At the ωB97X-D3(BJ) level, the gas-phase reaction Si(CH3)3(N(CH3)2) + HOSiH2OSiH2OH → Si(CH3)3(OSiH2OSiH2OH) + HN(CH3)2 (second reactant: a molecular model of a pair of neighbouring silanols; surface modeled: silica) shows a Si–N interatomic distance for the bond that reacts in the first reactant of 1.74 Å, a first-reactant Mayer bond order for the Si–N bond that undergoes reaction of 1.07, a q(Si) (Hirshfeld, reactant 1) of 0.41 e, a d(H–O) of the reacting bond in the second reactant of 0.97 Å and a H–O Mayer bond order in the second reactant (reacting bond) of 0.93.